Simulation summary

* monoclinic Pb2SnGeCl8 (No. 10): GGA-PBE (remark: doubtful) orientationally averaged effective hole mass (harmonic average) 1.555 mₑ
* monoclinic Ag10P2S8I3Cl (No. 8): GGA-PBEsol (remark: doubtful) orientationally averaged effective hole mass (harmonic average) 1.234 mₑ